Simulation summary

crystal, symmetry, system, method, remark, result
isolated neutral O–Si atom pair, -, "lowest electronic state found, relative to the separated-atom limit", scalar-relativistic Hartree-Fock, not checked against measurements, interaction energy (0.1 Å apart) 8492.0 eV; interaction energy (0.125 Å apart) 5967.1 eV; interaction energy (0.15 Å apart) 4416.7 eV; interaction energy (0.2 Å apart) 2672.2 eV; interaction energy (0.25 Å apart) 1727.7 eV; interaction energy (0.3 Å apart) 1153.2 eV
bare Ru(0001), -, "tetrakis(ethylmethylamido)hafnium adsorbed on a full inhibitor layer of (dimethylamino)trimethylsilane (bound by SiMe3(NMe2) → SiC5H14N* + ½ H2; 1.9 per nm²), less one molecule per cell,, 1.57 nm² cell", rev-vdW-DF2//r2SCAN+rVV10, "not checked against measurements; the inhibitors move aside, over an unknown barrier", molecular adsorption energy (negative if bound) -2.13 eV
"SiMe3(OEt) adsorbed on TiN(111), with a full layer of O in the places of the next N, and H on one O in three", -, "undissociated, 1.08 molecules/nm²", r2SCAN+rVV10, not checked against measurements; an idealized termination, adsorption energy (negative if bound) -1.00 eV
non-crystalline HfO2 with 6.7 surface OH groups per square nanometer, -, "reaction [C4H4N]* + Hf(NMe2)4 → NMe2* + [C4H4N]Hf(NMe2)3 (Hf(NMe2)4 = tetrakis(dimethylamido)hafnium) at a full inhibitor layer of pyrrole (bound by pyrrole + OH* → C4H4N* + H2O; 3.3 per nm²), in-plane cell area 1.19 nm²", HSE06-D3(BJ)//r2SCAN+rVV10, not checked against measurements; in the adsorbed product the ligand only bridges to the surface; one patch of a glass that a learned potential made; other bonds change too, reaction energy (from the separated reactants to the adsorbed products) -0.58 eV
reactant complex of the gas-phase abstraction Ru(cymene)(tmm) + H → Ru(cyclo[C(CH(CH2)(CH3))CHCHC(CH3)CHCH])(tmm) + H2, -, "doublet; cymene: p-cymene, tmm: trimethylenemethane", PBE0-D3(BJ)//ωB97X-D3(BJ), not checked against measurements, enthalpy at 298 K relative to the separated reactants -1.3 kJ/mol
"amorphous multicomponent oxide with In, Ga and Zn cations in a mole ratio of 4:2:3", -, "In atom (neighbours O at 2.06, 2.14, 2.20 and 2.21 Å; nearest metal Ga at 2.97 Å; 1.89 Å from the defect) with the most spin in its sphere at an O vacancy (charge +1; the missing O was bonded to 1 In and 2 Ga; nearest metals Ga at 1.8 Å, In at 1.9 Å, Ga at 2.9 Å, In at 3.0 Å and Zn at 3.3 Å)", LAK on r2SCAN geometries, a learned potential made the glass; this form is never the stable one in HSE06, net s spin on the atom (in its PAW sphere) 0.096 electrons; net p spin on the atom (in its PAW sphere) 0.081 electrons; net d spin on the atom (in its PAW sphere) 0.004 electrons
O on Se's site beside O on Se's site in the same plane in free-standing monolayer 2H-WSe2, -, -, r2SCAN+rVV10, not checked against measurements, formation energy when neutral (from O2 gas and solid Se) -3.46 eV
gaseous RhOBr2, -, name: dibromooxorhodium, PBE0-D3(BJ)//ωB97X-D3(BJ), not checked against measurements, vertical ionization energy 9.88 eV; adiabatic ionization energy 9.83 eV; vertical electron affinity 2.85 eV; adiabatic electron affinity 3.42 eV; anion vertical detachment energy 4.02 eV
an isolated pair of neutral N and Ne atoms, -, "lowest electronic state found, spin-unrestricted", scalar-relativistic r2SCAN, -, expectation value of S² (0.3 Å apart) 3.75; expectation value of S² (0.35 Å apart) 3.75; expectation value of S² (0.4 Å apart) 3.75; expectation value of S² (0.45 Å apart) 3.75; expectation value of S² (0.5 Å apart) 3.75; expectation value of S² (0.6 Å apart) 3.75
non-crystalline SiO2 with 4.1 surface OH groups per square nanometer, -, "reaction OH* + EtOH → OEt* + H2O (EtOH = ethanol), in-plane cell area 1.45 nm²", r2SCAN+rVV10, not checked against measurements; one patch of a glass that a learned potential made; the slab has a lower form, reaction energy (from the separated reactants to the separated products) -0.16 eV
diamond cubic elemental silicon, -, "As interstitial defect, M_tot = 1 μ_B at q = 0, M_tot = 0 μ_B at q = -1", HSE06, one vibration describes it poorly; such values missed their lab check, "Huang Rhys factor (charge 0, from the geometry of charge -1) 15; effective phonon energy (charge 0, along the 0/-1 configuration coordinate) 10 meV; Huang Rhys factor (charge -1, from the geometry of charge 0) 11; effective phonon energy (charge -1, along the 0/-1 configuration coordinate) 9 meV"
dissociation of adsorbed CH3CH2C(O)CCHC into adsorbed CH3CHC(O)CCHC and H on Mo(110), -, -, r2SCAN+rVV10//rev-vdW-DF2, not checked against measurements, reaction energy (each species adsorbed separately) -0.23 eV
Al3Sc, -, "B step (close-packed, with a triangular microfacet) on the (111) surface, L12 structure, unreconstructed, one layer high, from the vicinal (332) surface with terraces 13.3 Å wide, second lowest-energy edge termination in PBEsol at midway chemical potentials, whose least coordinated atom is Sc with 7 neighbours, with 0.33 more Sc atoms per period than the crystal and its terraces would have, mean over the Al atoms with 9 neighbours within 3.46 Å", PBEsol, -, outward displacement from the bulk site (normal to the vicinal surface) 0.14 Å; mean change in its bond lengths from the bulk 0.8 %
"near-interface regular oxygen atom, a-HfO2 on a-In3GaZn2O8", -, "0.4 Å into the amorphous HfO2 from interface 1, total charge +1, reaction: O-H → H on another O, sought towards the channel's middle", HISS + transition-state theory with a kT/h prefactor, one path at one site in one model; not checked against measurements, log10 of the zero-point-corrected reverse rate per second (at 125 °C) 8.3; log10 of the zero-point-corrected reverse rate per second (at 400 °C) 10.4
the reaction AlI* + H* → Al* + HI* on Al-terminated Al3Ta(110), -, -, optB88-vdW//rev-vdW-DF2, this method puts whole depositions too far uphill; the surface itself rearranges, reaction energy (each species adsorbed separately) 1.12 eV
InGaZnO4 (indium gallium zinc oxide), P2/m, "O vacancy paired with a Sn-on-Ga substitution, Ga and Zn ordered in rows, charge +1, on the O site with 2 Ga at 1.88 to 2.15 Å and 2 Zn at 1.97 Å, atom: Zn with 4 O at 1.96 to 2.23 Å, 2.0 Å from the defect", HSE06 ΔSCF on r2SCAN geometries, "such values missed their lab check, which had only other elements", core-level Zn 2p binding-energy shift (relative to the perfect crystal) 0.79 eV
non-crystalline Ta2O5 with 4.7 surface OH groups per square nanometer, -, "tetrakis(dimethylamido)hafnium adsorbed on a full inhibitor layer of aniline (bound by aniline + OH* → C6H6N* + H2O; 3.9 per nm²), less one molecule per cell,, in-plane cell area 1.27 nm²", transition-state theory on HSE06-D3(BJ)//r2SCAN+rVV10, not checked against measurements; one patch of a glass that a learned potential made; the slab has a lower form; with estimated vibrations, Arrhenius activation energy of molecular desorption (250 °C) 0.70 eV; log10 of the rate constant of molecular desorption in s⁻¹ (150 °C) 10.7; log10 of the rate constant of molecular desorption in s⁻¹ (250 °C) 12.3
"e + VOF → F + VO+ + 2e (dissociative ionization, gas phase)", -, -, ωB97M-V//ωB97X-D3(BJ), not checked against measurements, thermochemical threshold energy at 0 K 12.98 eV
CoSi2 (cobalt disilicide), -, "(112)-oriented surface, CaF2 type, unreconstructed, vicinal of (111), intact Si-Co-Si terrace layer, 3rd lowest-energy edge (PBEsol, midpoint μ), min. CN = 4 at Co, ΔN_Si = −1 per period vs. bulk + terraces", r2SCAN+rVV10 on rescaled PBEsol geometries, not checked against measurements, surface energy (chemical potentials midway between the pure elements' limits) 2.57 J/m²
gaseous Ge(mmp)2, -, mmp: 1-methoxy-2-methyl-2-propoxo, ωB97M-V//PBE0-D3(BJ), -, ground-state spin multiplicity 1
non-crystalline sp² BN, -, "one HF molecule, static geometry at the minimum-energy site of one simulation cell, centre 2.47 Å from the closest atom of the guest-free glass, closest contact H···N = 1.52 Å", r2SCAN+rVV10, "the glass is a bond-switching model; for the intact gas, which may also react with the glass", harmonic wavenumber of the guest with the glass held still (highest mode) 2590 cm-1; harmonic wavenumber of the guest with the glass held still (2nd highest mode) 1030 cm-1; harmonic wavenumber of the guest with the glass held still (3rd highest mode) 940 cm-1; harmonic wavenumber of the guest with the glass held still (4th highest mode) 320 cm-1; harmonic wavenumber of the guest with the glass held still (5th highest mode) 110 cm-1; harmonic wavenumber of the guest with the glass held still (6th highest mode) 80 cm-1
HI adsorbed on Si-terminated TiSi(210) (axes b < c < a), -, -, detailed balance with unit sticking on r2SCAN+rVV10//rev-vdW-DF2, the same calculation in rev-vdW-DF2 missed its lab check on binding energies, log10 of the desorption rate constant in s⁻¹ (200 °C) 8.1; log10 of the desorption rate constant in s⁻¹ (300 °C) 9.2; log10 of the desorption rate constant in s⁻¹ (400 °C) 10.0
bare W(110) versus amorphous SiO2 with 4.1 OH per nm², -, "initial uptake of dimethylbis(methylcyclopentadienyl)hafnium after the inhibitor aniline (100 Pa; a full layer wherever it stays), precursor at 10 Pa", transition-state theory on r2SCAN+rVV10 (no better than guessing on published processes), "this method missed its lab check on sticking probabilities; first steps on ideal surfaces, not a film's selectivity; one patch of a glass that a learned potential made; the slab has a lower form; this approach missed its lab check on selectivity; uptake on W(110) is rough", log10 of the uptake rate on W(110) over that on SiO2 (150 °C) -0.5; log10 of the uptake rate on W(110) over that on SiO2 (250 °C) -0.6; log10 of the uptake rate on W(110) over that on SiO2 (350 °C) -0.6
Al(111) with 8.2 F/nm² on the terrace, -, "etch step *AlF + *F → AlF2(g) (the Al is an adatom, and takes F from the terrace), 1.10 nm² slab cell", RPBE//r2SCAN+rVV10, not checked against measurements; the initial surface has a lower form, reaction energy (to the adsorbed product in its lowest form found) -0.72 eV
"amorphous Si2N2O surface terminated with 1.7 NH2, 3.4 OH and 3.4 NH groups per nm²", -, "reaction PH3 → PH2* + H* (with the H going to the surface's N or O, opening one of the surface's Si-N bonds), in-plane cell area 1.18 nm²", ωB97M-V//r2SCAN+rVV10, not checked against measurements; its edge-sharing tetrahedra may be unusually reactive; one patch of a glass that a learned potential made; the slab has a lower form, reaction energy (from the separated reactants to the adsorbed products) 0.21 eV
"reaction Si(OH)3-OSiH3 + HO2⁻ (aq, Si-O cleavage, anion O-O bond kept, SiO2 cluster model)", -, "3 additional explicit H₂O, etchant at 1 mol L⁻¹, associative reaction path", ωB97M-V/SMD//B3LYP-D4, this method missed its lab check, gas-phase electronic part of the Gibbs energy barrier at 25 °C 44.4 kJ/mol; continuum solvation part of the Gibbs energy barrier at 25 °C 14.4 kJ/mol; zero-point part of the Gibbs energy barrier at 25 °C 0.7 kJ/mol; thermal enthalpy part of the Gibbs energy barrier at 25 °C -4.4 kJ/mol; entropic (-TΔS) part of the Gibbs energy barrier at 25 °C 10.9 kJ/mol
intact Ga–O bond near the amorphous HfO2/amorphous InGa3Zn2O8 interface, -, "1.6 Å into the amorphous InGa3Zn2O8 from interface 2, total charge 0, reaction: among the atoms of Ga-O + H2, a step that breaks Ga-O, In-O, In-O, Hf-O, Hf-H and H-H and forms In-H, O-Hf and O-H", RPBE, one path at one site in one model; a more direct path may be much lower; the products have a lower arrangement; not checked against measurements, reverse barrier 0.12 eV
"Co on an interfacial Si site (coincidence interface, Si-terminated CoSi2(111) / N-terminated WC-type TaN(0001))", -, "antisite in place of Si, 2.9 Å away from the interface plane, areal density one antisite per 0.86 nm², 7:12 cell matching, rotation angle 10.9°, TaN in-plane strains of -2.2% and -2.2%", r2SCAN, "not checked against measurements; an idealized interface, with no sites tried inside the TaN; a lower structure may exist; the clean interface may be only metastable; the antisite atom relaxes over 1 Å off that site", segregation energy from a substitutional site in bulk CoSi2 (negative if bound) -0.08 eV
a shorted capacitor of polar (Pca21) HfO2 (001) between VO2-ended SrVO3(001) electrodes, -, "8 cation planes thick, cubic perovskite SrVO3 strained to fit the film, abrupt single-domain model, polarization counted from cubic fluorite", LDA on r2SCAN+rVV10 geometries, not checked against measurements; the electrode is strained by up to 7.2%; an electrode reconstructed; sensitive to spin, out-of-plane electric field in the film (negative if it opposes the polarization) 3.2 MV/cm
"NH2/NH-terminated amorphous Si3N4 (4.3 NH2/nm², 4.3 NH/nm²)", -, "reaction N-H* + Ru(tmm)(CO)3 → N-Ru(CO)3(tmm·H)* (Ru(tmm)(CO)3 = tricarbonyl(trimethylenemethane)ruthenium) at a full inhibitor layer of CF3COOH (bound by CF3COOH + NH2* → C2O2F3* + NH3; 3.4 per nm²), 1.16 nm² periodic slab, gas held at 10 Pa", transition-state theory on r2SCAN+rVV10, "not checked against measurements; from a constrained structure, not a true saddle; its edge-sharing tetrahedra may be unusually reactive; one patch of a glass that a learned potential made; the slab has a lower form; the true top may be higher; with estimated vibrations", log10 of the prefactor of the reaction from the adsorbed state in s⁻¹ (250 °C) 13.2; log10 of the rate constant of the reaction from the adsorbed state in s⁻¹ (250 °C) -6.8
interstitial O atom in the vicinity of the a-SiO2/a-InGaZnO4 interface, -, "on the a-InGaZnO4 side, 1.1 Å from interface 2, bonds: 3 In at charge +2, 1 Ga and 2 Zn at charge -2", HSE06, one site in one model; the defect moves or rebonds away from this site; not converged with the cell's size; this method missed its lab check, effective correlation energy U (charge +1) 0.50 eV; effective correlation energy U (charge -1) -0.30 eV
wurtzite zinc(II) oxide, P6_3mc, "Zn vacancy paired with a Mg-on-Zn substitution, charge -1, spin 1/2, about Cs symmetry, nucleus: Zn with 4 O at 1.96 to 1.99 Å, 4.81 Å from the atom with the most spin, mean of 2 alike", DD-PBE0 on HSE06 geometries, -, net spin on the atom (in its Voronoi cell) 0.001 electrons